half-Heusler TaRuSb by SCAN+rVV10 => atomic volume 19.0 Å³ per atom
Rb2SrSnPbSe4 in Cm, monoclinic by GGA-PBEsol (remark: doubtful) => static dielectric constant ε_0 13.9
MgYPdCu in F-43m by LDA+SOC => DOS within ~0.2 eV of E_F 0.627 states/eV per atom, Fermi-surface average of v_F 5.763 10⁵ m/s
BaIrGe in P4/nmm, +1.5% biaxial strain in the (001) plane by HSE (remark: doubtful: it relaxed to a cell whose proportions differ from the given one's by over 8%) => calculated band gap E_g 0.00 eV
YScAgIn in F-43m, cubic by TPSS => DOS within ~0.2 eV of E_F 0.952 states/eV per atom, Fermi-surface average of v_F 2.210 10⁵ m/s
Cd2GeTe4 in I-4, tetragonal, keeping the Hg2GeTe4 lattice by HSEsol => lowest zone-center optical phonon frequency (negative if imaginary) 44.97 1/cm
BaAgAuSe2 in Cmme, orthorhombic by r²SCAN => ΔH_f -1.01 eV per atom
ordered SnS1.5Te0.5 in P-3m1, trigonal, +1% equibiaxial strain in (0001) by rVV10 => energy relative to the unstrained structure 1.609 meV per atom, mean in-plane stress σ_∥ (positive = tensile) 0.967 GPa
La3Au3SbAs2H3 in R3 by HSE => atomic volume 19.4 Å³ per atom
ordered Zr0.5Ti0.5S2 in P-3m1, trigonal, -1.5% equibiaxial strain in (0001) by r2SCAN+D3(BJ) => atomic volume 20.4 Å³ per atom
Ba3Ti2S6 in I4/mmm, tetragonal, -1% equibiaxial strain in (001) by MACE-MPA-0 (machine-learned potential) => lowest zone-center optical phonon frequency (negative if imaginary) 43.86 1/cm
CsP3 in I4/mcm, tetragonal by GGA-PBEsol => atomic volume 35.4 Å³ per atom
BeSe2 in Pa-3, cubic by GGA-PBEsol => atomic volume 16.8 Å³ per atom
InGa3P2As2 in R3m, rhombohedral by r2SCAN+SOC => atomic volume 22.8 Å³ per atom
In3AlAs4 in P-4m2 by r2SCAN+D4+SOC => ΔH_f -0.42 eV per atom
InGa3P4 in P3m1, -2.4% biaxial strain in the (10-10) plane by HSE => calculated smallest direct gap 1.422 eV, energy relative to the unstrained structure 14.29 meV per atom, mean in-plane stress σ_∥ (positive = tensile) -4.512 GPa